First-principles data

With r²SCAN, we obtain for Al3 Au1 Ru2 in P4/mmm a width of the spectral range with hyperbolic behavior of 0.00 eV, a chroma in the L*a*b* color space of 5, a perceptual lightness L* of 73, an a* value of -4, a CIE 1976 colour parameter b* of 3 and a lowest plasma energy E$_p$ over electric-field directions of 4.26 eV.

With r2SCAN+rVV10, we obtain for F3 H2 N1 Zn2 in C2 a magnetic moment of 0.00 Bohr magnetons per atom.